{"compound": "CaHOF", "space_group": "R3m", "system": "-0.8% biaxial strain in the (0001) plane", "method": "DFT-r2SCAN", "remark": "without LO-TO splitting", "highest optical phonon frequency at Γ [cm^-1]": 3676}
{"compound": "Ag4PtPd4", "space_group": "I4/mmm, #139", "system": "-1% uniaxial strain along [001]", "method": "PBEsol+DMFT", "largest persistent d-electron local moment in the paramagnet [μ_B]": 0.034, "largest instantaneous d-electron local moment [μ_B]": 0.645, "quasiparticle mass enhancement factor m*/mb": 1.043}
{"compound": "TiZr2In", "space_group": "P4/mmm, #123", "method": "DFT (LDA)", "enthalpy of formation [eV per atom]": -0.19}
{"compound": "MoHfS3Te", "space_group": "P3m1, #156", "method": "LDA (VWN)", "near-Fermi-level density of states (DOS, window half-width ≈ 0.2 eV) [states/eV per atom]": 0.610}